Simulation summary

With PBE, we obtain for HfN3NbTi in P3m1 a lattice constant a of 3.124 Å, a lattice constant c of 7.608 Å, a density of 9.328 g/cm³, a mean distance to the nearest neighbour of 2.184 Å, a shortest distance from N to its first shell of neighbours of 2.125 Å and a longest distance from N to its first shell of neighbours of 2.243 Å.